Simulation summary

[rev-vdW-DF2] substitutional Sc at the Pt site 1.0 Å below the Si-terminated PtSi(011) surface, b < a < c setting, Sc relaxes off-site: vertical position of Sc above the clean surface's outermost atoms = -0.17 Å, off-center displacement of Sc = 0.85 Å, nearest Sc–Si separation = 2.60 Å, nearest Sc–Pt separation = 2.80 Å, Bader charge on Sc = 1.45 e, maximum atomic displacement d_max in the host = 0.29 Å
[rev-vdW-DF2] one scandium atom incorporated substitutionally on the silicon sublattice of TiSi2 (C54 phase) 4.6 Å below the Si/Ti-terminated (131) surface, lattice parameters a < b < c: vertical position of Sc above the clean surface's outermost atoms = -4.47 Å, off-center displacement of Sc = 0.11 Å, nearest Sc–Si separation = 2.66 Å, nearest Sc–Ti separation = 2.67 Å, Bader charge on Sc = 1.14 e, maximum atomic displacement d_max in the host = 0.22 Å